Simulation summary

Within LDA, NbRu2RhAl2 (P4mm) (remark: doubtful: it includes the strain energy of another functional's geometry) is found to have an E_f of -0.65 eV per atom.

Within BLYP, BaTi4S8 (R-3m) (remark: doubtful: it includes the strain energy of another functional's geometry) is found to have an E_f of -1.56 eV per atom.

Ga4Al2PBi3Sb2 (P1) was studied in PET-OMat-S (machine-learned potential), where its E_f equals -0.05 eV per atom.

Within PET-OMAD-S+D3(BJ) (machine-learned potential), NbSe2I2 (C2/m) (remark: doubtful: it relaxed to a cell whose proportions differ from the given one's by over 8%) is found to have an E_f of -0.77 eV per atom.